Computed values

[DFT-HSE06] Ni4Nb5P4 (space group P-1, #2): density of states within about 0.4 eV of the Fermi energy = 0.297 states/eV per atom
[r²SCAN+SOC] BiLa2Te (0 0 1) (space group I41/amd, #141), 9.7 Å thick (remark: doubtful): WF = 3.01 eV
[rVV10] 1T-HfS2 (space group P-3m1, #164), manganese-for-hafnium substitution, sublattice concentration 1/9: energy of substitution = 3.53 eV
[DFT-r2SCAN] In2Ga4P3As3 (space group P1), neutral As-on-In antisite (next to 4 As), 24-atom cell: average outward relaxation of the first-neighbor shell around the defect = -0.007 Å, maximum host-atom displacement Δr_max = 0.108 Å
[DFT-HSE06] Ni2Co2Ru (space group C2/m, #12) (remark: doubtful: it includes the strain energy of another functional's geometry): enthalpy of formation = 0.04 eV atom⁻¹
[DFT (LDA)] YLaAsSb (space group R3m, #160), neutral lanthanum antisite on the yttrium site, supercell size: 28 atoms, reference: pure elements (remark: doubtful: it includes the strain energy of another functional's geometry): E_form = -0.13 eV
[DFT-HSE06] Ca2Pd3Ag (space group R-3m), neutral Ag vacancy, 24-atom cell: density of states within about 0.4 eV of the Fermi energy = 0.339 states/eV per atom
[WC] Ag5Ti2 (space group I4/mmm, #139): density of states within about 0.2 eV of the Fermi energy = 0.392 states/eV per atom